r2SCAN run on InGaSc2N4 [R3m], at the lattice parameters of InGaAl2N4 finished: static dielectric constant ε_0 = 10.6
r2SCAN run on FrAgCu2Se2 [C2/m] finished: static dielectric constant ε_0 = 6.5
PBEsol run on Ag2SiS3 [Cc], ε_[010] = -1%, uniaxial (remark: doubtful) finished: static dielectric constant ε_0 = 10.1
r²SCAN+D4 run on ordered K0.75Rb0.25F [Cmmm] finished: static dielectric constant ε_0 = 5.7
GAM run on CaInO6I [P312] finished: static dielectric constant ε_0 = 9.8
PBEsol run on MgCdZnO3 [P63mc] (remark: doubtful) finished: static dielectric constant ε_0 = 9.8
PBEsol run on SrSeO4 (strontium selenate) [I41/a], -1.5% (001) biaxial strain finished: static dielectric constant ε_0 = 10.0
PBEsol run on CdMgSTe [Pmm2], -2.25% (100) biaxial strain (remark: doubtful: it relaxed to a cell whose proportions differ from the given one's by over 8%) finished: static dielectric constant ε_0 = 9.2
PBEsol run on GaAlB2As4 [Amm2] (remark: doubtful) finished: static dielectric constant ε_0 = 13.4
r2SCAN run on MgCd3Se4 [Pmm2] finished: static dielectric constant ε_0 = 9.0
r2SCAN run on CsRbLiGaH6 [P3m1] finished: static dielectric constant ε_0 = 8.3
PBEsol run on TlInCl3 [R3], +0.75% (0001) biaxial strain finished: static dielectric constant ε_0 = 14.4
PBEsol run on Na2Ag2Br3I [C2] finished: static dielectric constant ε_0 = 5.4
PBEsol run on rhombohedral LAO [R-3c], -1.5% (0001) biaxial strain finished: static dielectric constant ε_0 = 26.3 [lab value: unstrained LaAlO3 (pseudocubic, R-3c): static permittivity = 24]
r2SCAN run on LiSnGaF6 [P312] finished: static dielectric constant ε_0 = 21.9
PBEsol run on SrSc2O4 (strontium scandate) [Fd-3m] finished: static dielectric constant ε_0 = 20.9